Simulation summary

AlN (aluminum nitride), S replacing N adjacent to a N vacancy, charge +1, spin 1/2, about C1 symmetry, nucleus: Al with 3 N at 1.87 to 1.89 Å, 3.12 Å from the atom with the most spin by HSE06 hybrid DFT (remark: the isotropic part lacks core polarization) -> isotropic ²⁷Al hyperfine coupling a 158 MHz, axial ²⁷Al hyperfine coupling b (A∥ = a + 2b) 13.5 MHz
α-alumina, N replacing O adjacent to Zn replacing Al, charge -1, spin 1/2, about C1 symmetry, nucleus: Al with 5 O at 1.89 to 1.95 Å and 1 N at 1.94 Å, 1.94 Å from the atom with the most spin by PBEsol on HSE06 geometries (remark: the isotropic part lacks core polarization) -> isotropic ²⁷Al hyperfine coupling a -17.1 MHz, axial ²⁷Al hyperfine coupling b (A∥ = a + 2b) 0.93 MHz